Simulation summary

trigonal Nd2O3 in P-3m1 was studied in r²SCAN, where its frequency of the most intense IR-active phonon equals 204 cm⁻¹, its intensity of the strongest IR band equals 1803 km/mol, its IR intensity summed over all modes equals 4386 km/mol and its largest ωLO among the polar modes equals 590 cm⁻¹. Within r²SCAN+rVV10 and r²SCAN, Y2CdS4 thiospinel is found to have a frequency of the most intense IR-active phonon of 208 cm⁻¹, an intensity of the strongest IR band of 2040 km/mol, an IR intensity summed over all modes of 3350 km/mol and a largest ωLO among the polar modes of 345 cm⁻¹. Within r²SCAN+rVV10 and r²SCAN, orthorhombic MgZnTe2 in Pmc21 is found to have a frequency of the most intense IR-active phonon of 250 cm⁻¹, an intensity of the strongest IR band of 153 km/mol, an IR intensity summed over all modes of 810 km/mol and a largest ωLO among the polar modes of 289 cm⁻¹. Within r²SCAN, monoclinic ScAl3N4 in Cm is found to have a frequency of the most intense IR-active phonon of 574 cm⁻¹, an intensity of the strongest IR band of 2390 km/mol, an IR intensity summed over all modes of 9229 km/mol and a largest ωLO among the polar modes of 869 cm⁻¹. monoclinic HoMoO4F in P21/c was studied in r²SCAN, where its frequency of the most intense IR-active phonon equals 731 cm⁻¹, its intensity of the strongest IR band equals 1231 km/mol, its IR intensity summed over all modes equals 4998 km/mol and its largest ωLO among the polar modes equals 996 cm⁻¹. rhombohedral NiPdO3 in R-3 was studied in r²SCAN+U and HSE06, where its frequency of the most intense IR-active phonon equals 557 cm⁻¹, its intensity of the strongest IR band equals 791 km/mol, its IR intensity summed over all modes equals 2337 km/mol and its largest ωLO among the polar modes equals 652 cm⁻¹. Within r²SCAN+rVV10 and r²SCAN, CsHoZnTe3 in Cmcm is found to have a frequency of the most intense IR-active phonon of 105 cm⁻¹, an intensity of the strongest IR band of 234 km/mol, an IR intensity summed over all modes of 781 km/mol and a largest ωLO among the polar modes of 198 cm⁻¹. orthorhombic Ag3AsSe4 in Pmn21 was studied in r²SCAN+rVV10 and r²SCAN, where its frequency of the most intense IR-active phonon equals 260 cm⁻¹, its intensity of the strongest IR band equals 218 km/mol, its IR intensity summed over all modes equals 700 km/mol and its largest ωLO among the polar modes equals 283 cm⁻¹. Within r²SCAN+rVV10 and r²SCAN, rhombohedral MgIn2Se4 in R-3m is found to have a frequency of the most intense IR-active phonon of 239 cm⁻¹, an intensity of the strongest IR band of 629 km/mol, an IR intensity summed over all modes of 1534 km/mol and a largest ωLO among the polar modes of 291 cm⁻¹. hexagonal La2OSeF2 in P63/m was studied in r²SCAN, where its frequency of the most intense IR-active phonon equals 223 cm⁻¹, its intensity of the strongest IR band equals 769 km/mol, its IR intensity summed over all modes equals 3281 km/mol and its largest ωLO among the polar modes equals 486 cm⁻¹. Within r²SCAN+U and HSE06, orthoferrite SmFeO3 in Pnma is found to have a frequency of the most intense IR-active phonon of 307 cm⁻¹, an intensity of the strongest IR band of 828 km/mol, an IR intensity summed over all modes of 5138 km/mol and a largest ωLO among the polar modes of 653 cm⁻¹. Within r²SCAN+rVV10 and r²SCAN, triclinic ZnIn2Te2S2 in P1 is found to have a frequency of the most intense IR-active phonon of 285 cm⁻¹, an intensity of the strongest IR band of 473 km/mol, an IR intensity summed over all modes of 1857 km/mol and a largest ωLO among the polar modes of 327 cm⁻¹.